DFT results

monoclinic InYAl4N6 in Cm by MACE-MPA-0 (machine-learned potential) => cell volume per atom 12.6 Å^3/atom
MgTi4O8 in R-3m, +1.5% biaxial strain in the (0001) plane, other dimensions held by GFN1-xTB (tight binding) => electronic density of states near the Fermi level (within about 0.4 eV) 0.652 states/eV per atom, elastic strain energy 3.680 meV atom⁻¹, ⟨σ_∥⟩ (tension positive) 3.733 GPa
Rb in Im-3m by PBEsol => electronic density of states near the Fermi level (within about 0.2 eV) 0.891 states/eV per atom, average v_F 7.337 10⁵ m/s
TaMoSe4, two-dimensional crystal by PBE+SOC => electronic density of states near the Fermi level (within about 0.2 eV) 0.584 states/eV per atom
cubic La2RuAlO6 in Fm-3m by SCAN => electronic density of states near the Fermi level (within about 0.2 eV) 0.298 states/eV per atom, spin polarization ratio near the Fermi energy -98.33 %, max. atomic spin moment m_s 0.727 μB
rhombohedral La4Hf3O12 in R-3 by MACE-MPA-0 (machine-learned potential) => cell volume per atom 13.8 Å^3/atom
MgSnO3 in R3m by LDA (remark: doubtful: so small a gap may close between the k-points) => calculated VBM–CBM gap 0.10 eV; vs measured: MgSnO3 (phase not stated): optical gap 3.38 eV (film, direct allowed, spray-deposited from 1:1 Mg:Sn solution, annealed at 500 C, Tauc plot)
trigonal InGa3Se2S2 in P3m1 by PET-OMAD-S+D3(BJ) (machine-learned potential) => VRH shear modulus G 20.88 GPa, aggregate Young's modulus Y (VRH) 53.22 GPa, C11 92.11 GPa, C12 31.76 GPa, C13 14.95 GPa, C33 59.73 GPa
Ag2In2TeSe3 in Fmm2 by r2SCAN => cell volume per atom 29.4 Å^3/atom
2H-ZnSe, ε_biax = +1% in the (0001) plane by PET-MAD-S 1.6 (machine-learned potential) => elastic strain energy 1.711 meV atom⁻¹, ⟨σ_∥⟩ (tension positive) 1.193 GPa
vacancy-ordered double perovskite Cs2TeCl6 by PBEsol => electron band mass 0.62 m_e
tetragonal ZnPbO2 in P4mm, uniaxial strain ∥ [100]: +1% by optB88-vdW => elastic strain energy -0.125 meV atom⁻¹, uniaxial tensile stress (negative in compression) -0.188 GPa